Formula, System, Method, Remark, log10 of the uptake rate on oxidised Cu over that on SiOCH at 250 °C, log10 of the uptake rate on oxidised Cu over that on SiOCH at 350 °C
"Cu2O(100) with 5.6 bridging OH per nm² (a model of copper's native oxide) versus methylated amorphous SiO2 (a model of SiOCH), with 2.8 Si-CH3 and 1.4 OH per nm²", "initial uptake of bis(ethylcyclopentadienyl)ruthenium after the inhibitor butylphosphonic acid (100 Pa; a layer with a one-molecule gap in each cell wherever it stays, which leaves SiOCH with none), precursor at 10 Pa", transition-state theory on HSE06-D3(BJ)//r2SCAN+rVV10 (no better than guessing on published processes), "r2SCAN+rVV10 missed its lab check on sticking probabilities; first steps on ideal surfaces, not a film's selectivity; one patch of a glass that a learned potential made; the slab may have a lower form; this approach missed its lab check on selectivity; uptake on SiOCH may be too high; uptake on oxidised Cu is rough", -14.6, -12.9